Formula	Method	Remark	Result
PbTiO$_3$/Ba$_x$Pb$_{1-x}$TiO$_3$ (x = 0.5), pseudomorphic on PbTiO$_3$(001)	a dielectric-dependent hybrid + spin-orbit coupling	this method failed a lab check: barrier for electrons	conduction band offset of the second layer with respect to the first layer -0.051 eV
P6$_3$/mmc WB$_2$(0001)/C2/c CaGa$_4$O$_7$(20$\bar{1}$) interface	r2SCAN+rVV10	-	minimum interfacial distance 1.99 angstrom; interface dipole barrier 1.10 eV
crystalline HfZrN$_2$ on top of a-HfO$_2$, with 2 O/nm² at the interface	r²SCAN	a learned potential made the glass; this method failed its lab check	effective work function (EWF) 4.034 eV
Ti-terminated Ti$_2$SC(0001)/Ag(111) interface	r2SCAN+rVV10	-	W$_{sep}$ 3.26 J m-2; min(W$_{sep}$, 2γ_metal) 2.48 J m-2; Young–Dupré contact angle 0 °; interlayer distance at the interface 2.46 angstrom